| Compound | System | Theory | Remark | Fermi-contact term A_iso for Mo-95, atom of highest spin density, q = +2 [MHz] |
|---|---|---|---|---|
| Mo on Al's site near the interface of amorphous Al2O3 on monolayer MoS2 | 2.0 Å into the amorphous Al2O3 from interface 1, at a site bonded to 4 O | HSE06+D3(BJ) | one site in one model; the defect moves or rebonds away from this site; this method missed its lab check | 77.2 |